When nickel incorporated on the silicon sublattice in orthorhombic Si₂N₂O (Cmc2₁) (charge 0, spin 2, about C1 symmetry, nucleus: O with 1 Si at 1.60 Å and 1 Ni at 1.77 Å, 1.77 Å from the atom with the most spin) is calculated with r2SCAN on HSE06 geometries (remark: in a test radical the isotropic part was over 25% off the all-electron value), the ¹⁷O hyperfine coupling (Axx + Ayy + Azz)/3 is -21.9 MHz and the axial component of the ¹⁷O hyperfine tensor, (A∥ − A_iso)/2 is -4.29 MHz.
When C on O's site next to W on Hf's site in monoclinic HfO2 (P21/c) (charge -2, spin 1, on the O site with 4 Hf at a mean 2.20 Å, about C1 symmetry, nucleus: Hf with 6 O at 2.06 to 2.28 Å and 1 C at 2.17 Å, 3.24 Å from the atom with the most spin) is calculated with HSE06 hybrid DFT (remark: hardly checked against measurements for such a metal; the isotropic part lacks core polarization), the ¹⁷⁷Hf Fermi contact hyperfine interaction is 17.2 MHz and the axial part (A∥ − A_iso)/2 of the ¹⁷⁷Hf hyperfine tensor is 0.73 MHz.